P-3m1 ZrS2(0001) on P63mc ZnS(10-10) / r2SCAN+rVV10 with HSE06 band edges / VBO (ZrS2 relative to ZnS) -0.557 eV / CBO (ZrS2 relative to ZnS) -2.33 eV
ZrSe2(0001) covered by ε-GaSe(0001) / r2SCAN+rVV10 with HSE06 band edges / VBO (GaSe relative to ZrSe2) 0.366 eV / CBO (GaSe relative to ZrSe2) 1.30 eV
Fm-3m CaF2(110) on P-4m2 Ga2AsP(112) [zincblende (110)], fit 2 / r2SCAN+rVV10 with HSE06 band edges / VBO (CaF2 relative to Ga2AsP) -5.59 eV / CBO (CaF2 relative to Ga2AsP) 2.15 eV
GaAs(110) covered by SnF4(001), coincidence cell 2 / r2SCAN+rVV10 with HSE06 band edges / VBO (SnF4 relative to GaAs) -5.36 eV / CBO (SnF4 relative to GaAs) -1.12 eV
Fm-3m RbF(100) on Fm-3m RbH(100) / r2SCAN+rVV10 with HSE06 band edges / VBO (RbF relative to RbH) -3.56 eV / CBO (RbF relative to RbH) 0.278 eV
cubic PbTiO3(110) covered by MgAl2O4(110), coincidence cell 2 / r2SCAN+rVV10 with HSE06 band edges / VBO (MgAl2O4 relative to PbTiO3) -0.864 eV / CBO (MgAl2O4 relative to PbTiO3) 3.70 eV
rhombohedral GeTe(11-20) covered by cubic HfO2(110) / r2SCAN+rVV10 with HSE06 band edges / VBO (HfO2 relative to GeTe) -4.56 eV / CBO (HfO2 relative to GeTe) 0.165 eV
K2PdCl4(201) covered by triclinic HfZrO4(101) [baddeleyite (-101)] / r2SCAN+rVV10 with HSE06 band edges / VBO (HfZrO4 relative to K2PdCl4) 0.350 eV / CBO (HfZrO4 relative to K2PdCl4) 2.67 eV
AgGaS2(101) covered by GaSb(110) / r2SCAN+rVV10 with HSE06 band edges / VBO (GaSb relative to AgGaS2) 1.40 eV / CBO (GaSb relative to AgGaS2) -0.256 eV
BaMg2Sb2(0001) covered by NaBr(100) / r2SCAN+rVV10 with HSE06 band edges / VBO (NaBr relative to BaMg2Sb2) -3.61 eV / CBO (NaBr relative to BaMg2Sb2) 0.565 eV
P-31m Li2ZrF6(10-10) on P3221 SiO2(01-11) / r2SCAN+rVV10 with HSE06 band edges / VBO (Li2ZrF6 relative to SiO2) -1.44 eV / CBO (Li2ZrF6 relative to SiO2) -0.324 eV
Ag2GeS3(100) covered by tetragonal ZrO2(101) / r2SCAN+rVV10 with HSE06 band edges / VBO (ZrO2 relative to Ag2GeS3) -1.86 eV / CBO (ZrO2 relative to Ag2GeS3) 2.21 eV
KNdTe2(10-14) covered by CdTe(110) / r2SCAN+rVV10 with HSE06 band edges (remark: 4f levels left out) / VBO (CdTe relative to KNdTe2) 0.0347 eV / CBO (CdTe relative to KNdTe2) -0.263 eV
hexagonal MoTe2(0001) covered by ZnRh2O4(111) / r2SCAN+rVV10 with HSE06 band edges / VBO (ZnRh2O4 relative to MoTe2) -0.526 eV / CBO (ZnRh2O4 relative to MoTe2) 1.20 eV
Ta3N5(001) covered by Ge2ON2(100), coincidence cell 3 / r2SCAN+rVV10 with HSE06 band edges / VBO (Ge2ON2 relative to Ta3N5) -0.428 eV / CBO (Ge2ON2 relative to Ta3N5) 1.80 eV
Na2Te(110) covered by rhombohedral Al2O3(01-12) / r2SCAN+rVV10 with HSE06 band edges / VBO (Al2O3 relative to Na2Te) -3.02 eV / CBO (Al2O3 relative to Na2Te) 2.45 eV
CaO(100) covered by NaF(100) / r2SCAN+rVV10 with HSE06 band edges / VBO (NaF relative to CaO) -3.53 eV / CBO (NaF relative to CaO) -0.00542 eV
cubic ZrO2(111) covered by SrZn2As2(0001) / r2SCAN+rVV10 with HSE06 band edges / VBO (SrZn2As2 relative to ZrO2) 4.02 eV / CBO (SrZn2As2 relative to ZrO2) 0.115 eV
Fm-3m LiH(100) on C2/m Al2O3(100) / r2SCAN+rVV10 with HSE06 band edges / VBO (LiH relative to Al2O3) 1.97 eV / CBO (LiH relative to Al2O3) -0.704 eV
monoclinic HfZrO4(001) [ferroelectric hafnia (100)] covered by ZnO(10-10), coincidence cell 3 / r2SCAN+rVV10 with HSE06 band edges / VBO (ZnO relative to HfZrO4) 1.23 eV / CBO (ZnO relative to HfZrO4) -1.97 eV
BaMg2Bi2(0001) covered by SrMg2Bi2(0001), coincidence cell 2 / r2SCAN+rVV10 with HSE06 band edges / VBO (SrMg2Bi2 relative to BaMg2Bi2) 0.0145 eV / CBO (SrMg2Bi2 relative to BaMg2Bi2) 0.00883 eV
PbZrO3(100) covered by KMgF3(100) / r2SCAN+rVV10 with HSE06 band edges / VBO (KMgF3 relative to PbZrO3) -3.74 eV / CBO (KMgF3 relative to PbZrO3) 2.52 eV
Bi2Se3O10(110) covered by Ar(110) / r2SCAN+rVV10 with HSE06 band edges / VBO (Ar relative to Bi2Se3O10) -2.99 eV / CBO (Ar relative to Bi2Se3O10) 2.73 eV
BaNb2O6(010) covered by InAs(110) / r2SCAN+rVV10 with HSE06 band edges / VBO (InAs relative to BaNb2O6) 3.17 eV / CBO (InAs relative to BaNb2O6) -0.881 eV